First-principles data

Q: What does r²SCAN give for L12 FePd3 (Pm-3m)?
A: The highest magnetic moment on any atom is 3.57 μ_B, the magnetisation μ0M is 0.90 T, the abs((N_↑ − N_↓)/(N_↑ + N_↓)) at EF is 48 % and the E(lowest non-FM order) − E(FM) is 87 meV per magnetic atom.
Experiment gives it an ordered moment of 3.1 μB (Cu3Au type, for Fe, atomically ordered, neutron diffraction) and a saturation moment per atom of 1.09 μB (Cu3Au type, 0 K, ordered state).

Q: What does r²SCAN give for CoO6Y3 (Cmc21)?
A: The highest magnetic moment on any atom is 2.71 μ_B, the magnetisation μ0M is 0.35 T and the E(lowest non-FM order) − E(FM) is 1 meV per magnetic atom.

Q: What does r2SCAN+U give for Ca2F6Mn (P-3m1)?
A: The highest magnetic moment on any atom is 4.37 μ_B, the magnetisation μ0M is 0.00 T and the E(lowest non-FM order) − E(FM) is -4 meV per magnetic atom.

Q: What does r²SCAN give for Ca2Mn2Ni15 (R-3m)?
A: The highest magnetic moment on any atom is 3.73 μ_B, the magnetisation μ0M is 0.79 T, the abs((N_↑ − N_↓)/(N_↑ + N_↓)) at EF is 67 % and the E(lowest non-FM order) − E(FM) is 18 meV per magnetic atom.

Q: What does GGA-PBEsol give for B2 CoFe?
A: The highest magnetic moment on any atom is 2.72 μ_B, the magnetisation μ0M is 2.37 T, the abs((N_↑ − N_↓)/(N_↑ + N_↓)) at EF is 60 % and the E(lowest non-FM order) − E(FM) is 181 meV per magnetic atom.
In the lab, CoFe (Pm-3m) shows an ordered moment of 3 μB (CuZn type, for Fe, ordered state) and a saturation magnetisation of 2.433 T (wairauite).

Q: What does r2SCAN+U give for Ba8V7O22 (C2/m) (remark: the magnetic order is undecided)?
A: The highest magnetic moment on any atom is 1.52 μ_B, the magnetisation μ0M is 0.15 T and the E(lowest non-FM order) − E(FM) is 1 meV per magnetic atom.

Task: estimate the r²SCAN result for NbNi5 (F-43m) (remark: the magnetic order is undecided).
Answer: highest magnetic moment on any atom 0.22 μ_B, magnetisation μ0M 0.12 T, abs((N_↑ − N_↓)/(N_↑ + N_↓)) at EF 12 % and E(lowest non-FM order) − E(FM) 0.0 meV per magnetic atom

Q: What does HSE give for Ag2MnSnS4 (Pmn21)?
A: The highest magnetic moment on any atom is 4.33 μ_B, the magnetisation μ0M is 0.00 T and the E(lowest non-FM order) − E(FM) is -3 meV per magnetic atom.